Computed values

1. Ti2MoC2Si (P63mc): PET-MAD-S 1.6 (machine-learned potential) mean atomic volume 12 Å3/atom
2. InGaNAs (P3m1): MACE-MPA-0 (machine-learned potential) isotropic shear modulus μ (Hill approximation) 29.81 GPa, E_VRH 78.66 GPa, elastic stiffness constant C11 123.3 GPa, elastic stiffness constant C12 57.94 GPa, elastic stiffness constant C13 44.48 GPa, elastic stiffness constant C33 114.2 GPa
3. TiYAl2O6 (P4/mmm): DFT (PBEsol) E_f -2.8 eV atom⁻¹
4. ZnBi2S4, nanosheet: WC ionization potential 6.0 eV
5. AsTaO4 (Pmn2_1), keeping the SbTaO4 lattice: DFT (PBEsol) mean nearest-neighbour distance 1.909 angstrom, average distance from the As site to its 5 nearest neighbors 2.125 angstrom
6. InSe (indium monoselenide), nanosheet: HSE06@PBE calculated band gap 2.1 eV
7. InGa2As3 (I-4m2), ε_biax = +2.4% in the (001) plane: PBE+D3(BJ) lowest ω_opt(Γ) (< 0 if imaginary) 57.02 cm-1
8. ZrSi5C6 (P3m1): GFN1-xTB (tight binding) lowest ω_opt(Γ) (< 0 if imaginary) 41.20 cm-1